Simulation summary

According to G0W0@ωB97X-D3(BJ)//ωB97X-D3(BJ), gaseous OsO3F (name: fluorotrioxoosmium) (remark: not checked against measurements) has an ionization energy of occupied level 7, counted from the highest, degenerate levels grouped of 14.7 eV, an ionization energy of occupied level 8, counted from the highest, degenerate levels grouped of 15.2 eV, an ionization energy of occupied level 9, counted from the highest, degenerate levels grouped of 15.6 eV, an ionization energy of occupied level 10, counted from the highest, degenerate levels grouped of 16.9 eV, an ionization energy of occupied level 11, counted from the highest, degenerate levels grouped of 17.2 eV and an ionization energy of occupied level 12, counted from the highest, degenerate levels grouped of 17.3 eV.
At the G0W0@ωB97X-D3(BJ)//ωB97X-D3(BJ) level, gaseous BHMe (name: hydrido(methyl)boron) (remark: not checked against measurements) shows an ionization energy of occupied level 7, counted from the highest, degenerate levels grouped of 16.7 eV and an ionization energy of occupied level 8, counted from the highest, degenerate levels grouped of 23.2 eV.
At the G0W0@ωB97X-D3(BJ)//ωB97X-D3(BJ) level, gaseous HfCl3(NH3) (name: amminetrichlorohafnium) (remark: not checked against measurements) shows an ionization energy of occupied level 7, counted from the highest, degenerate levels grouped of 13.1 eV, an ionization energy of occupied level 8, counted from the highest, degenerate levels grouped of 14.6 eV, an ionization energy of occupied level 9, counted from the highest, degenerate levels grouped of 18.8 eV, an ionization energy of occupied level 10, counted from the highest, degenerate levels grouped of 24.1 eV and an ionization energy of occupied level 11, counted from the highest, degenerate levels grouped of 29.9 eV.
According to G0W0@ωB97X-D3(BJ)//ωB97X-D3(BJ), gaseous BMeCl2 (name: dichloro(methyl)borane) has an ionization energy of occupied level 7, counted from the highest, degenerate levels grouped of 15.0 eV, an ionization energy of occupied level 8, counted from the highest, degenerate levels grouped of 15.6 eV and an ionization energy of occupied level 9, counted from the highest, degenerate levels grouped of 17.1 eV.
According to G0W0@ωB97X-D3(BJ)//ωB97X-D3(BJ), gaseous YCl3(C2H4) (name: trichloro(ethylene)yttrium) (remark: not checked against measurements) has an ionization energy of occupied level 7, counted from the highest, degenerate levels grouped of 16.7 eV, an ionization energy of occupied level 8, counted from the highest, degenerate levels grouped of 18.2 eV, an ionization energy of occupied level 9, counted from the highest, degenerate levels grouped of 21.4 eV, an ionization energy of occupied level 10, counted from the highest, degenerate levels grouped of 23.8 eV, an ionization energy of occupied level 11, counted from the highest, degenerate levels grouped of 26.5 eV and an ionization energy of occupied level 12, counted from the highest, degenerate levels grouped of 33.5 eV.
At the G0W0@ωB97X-D3(BJ)//ωB97X-D3(BJ) level, gaseous SiMe2(NHSiMe3) (name: dimethyl(trimethylsilylamido)silicon) (remark: not checked against measurements) shows an ionization energy of occupied level 7, counted from the highest, degenerate levels grouped of 11.9 eV, an ionization energy of occupied level 8, counted from the highest, degenerate levels grouped of 13.4 eV, an ionization energy of occupied level 9, counted from the highest, degenerate levels grouped of 13.7 eV, an ionization energy of occupied level 10, counted from the highest, degenerate levels grouped of 14.0 eV, an ionization energy of occupied level 11, counted from the highest, degenerate levels grouped of 14.4 eV and an ionization energy of occupied level 12, counted from the highest, degenerate levels grouped of 14.8 eV.
At the G0W0@ωB97X-D3(BJ)//ωB97X-D3(BJ) level, gaseous NbF2Cl (name: chlorodifluoroniobium) (remark: not checked against measurements) shows an ionization energy of occupied level 7, counted from the highest, degenerate levels grouped of 15.5 eV, an ionization energy of occupied level 8, counted from the highest, degenerate levels grouped of 16.0 eV, an ionization energy of occupied level 9, counted from the highest, degenerate levels grouped of 16.3 eV, an ionization energy of occupied level 10, counted from the highest, degenerate levels grouped of 17.0 eV, an ionization energy of occupied level 11, counted from the highest, degenerate levels grouped of 24.4 eV and an ionization energy of occupied level 12, counted from the highest, degenerate levels grouped of 35.6 eV.
According to G0W0@ωB97X-D3(BJ)//ωB97X-D3(BJ), gaseous ZrCl4(C2H4) (name: tetrachloro(ethylene)zirconium) (remark: not checked against measurements) has an ionization energy of occupied level 7, counted from the highest, degenerate levels grouped of 13.6 eV, an ionization energy of occupied level 8, counted from the highest, degenerate levels grouped of 14.1 eV, an ionization energy of occupied level 9, counted from the highest, degenerate levels grouped of 15.9 eV, an ionization energy of occupied level 10, counted from the highest, degenerate levels grouped of 17.4 eV, an ionization energy of occupied level 11, counted from the highest, degenerate levels grouped of 20.6 eV and an ionization energy of occupied level 12, counted from the highest, degenerate levels grouped of 24.4 eV.
According to G0W0@ωB97X-D3(BJ)//ωB97X-D3(BJ), gaseous AsOCl3 (name: trichlorooxoarsenic) has an ionization energy of occupied level 7, counted from the highest, degenerate levels grouped of 16.0 eV.
According to G0W0@ωB97X-D3(BJ)//ωB97X-D3(BJ), gaseous SnH(NH2)2 (name: diamidohydridotin) (remark: not checked against measurements) has an ionization energy of occupied level 7, counted from the highest, degenerate levels grouped of 12.2 eV, an ionization energy of occupied level 8, counted from the highest, degenerate levels grouped of 12.7 eV, an ionization energy of occupied level 9, counted from the highest, degenerate levels grouped of 16.0 eV, an ionization energy of occupied level 10, counted from the highest, degenerate levels grouped of 16.1 eV, an ionization energy of occupied level 11, counted from the highest, degenerate levels grouped of 16.2 eV and an ionization energy of occupied level 12, counted from the highest, degenerate levels grouped of 16.4 eV.
At the G0W0@ωB97X-D3(BJ)//ωB97X-D3(BJ) level, gaseous Ir(O2CH)2 (name: bis(formato)iridium) (remark: not checked against measurements) shows an ionization energy of occupied level 7, counted from the highest, degenerate levels grouped of 10.0 eV, an ionization energy of occupied level 8, counted from the highest, degenerate levels grouped of 12.0 eV, an ionization energy of occupied level 9, counted from the highest, degenerate levels grouped of 12.3 eV, an ionization energy of occupied level 10, counted from the highest, degenerate levels grouped of 12.7 eV, an ionization energy of occupied level 11, counted from the highest, degenerate levels grouped of 13.2 eV and an ionization energy of occupied level 12, counted from the highest, degenerate levels grouped of 14.3 eV.
According to G0W0@ωB97X-D3(BJ)//ωB97X-D3(BJ), gaseous VCl3(NiPr2) (name: trichloro(diisopropylamido)vanadium) (remark: not checked against measurements) has an ionization energy of occupied level 7, counted from the highest, degenerate levels grouped of 11.8 eV, an ionization energy of occupied level 8, counted from the highest, degenerate levels grouped of 12.1 eV, an ionization energy of occupied level 9, counted from the highest, degenerate levels grouped of 12.2 eV, an ionization energy of occupied level 10, counted from the highest, degenerate levels grouped of 12.4 eV, an ionization energy of occupied level 11, counted from the highest, degenerate levels grouped of 12.7 eV and an ionization energy of occupied level 12, counted from the highest, degenerate levels grouped of 12.7 eV.
According to G0W0@ωB97X-D3(BJ)//ωB97X-D3(BJ), gaseous HfCl3(OSiH3) (name: trichloro(siloxo)hafnium) (remark: not checked against measurements) has an ionization energy of occupied level 7, counted from the highest, degenerate levels grouped of 14.4 eV, an ionization energy of occupied level 8, counted from the highest, degenerate levels grouped of 15.4 eV, an ionization energy of occupied level 9, counted from the highest, degenerate levels grouped of 18.8 eV, an ionization energy of occupied level 10, counted from the highest, degenerate levels grouped of 24.8 eV and an ionization energy of occupied level 11, counted from the highest, degenerate levels grouped of 30.4 eV.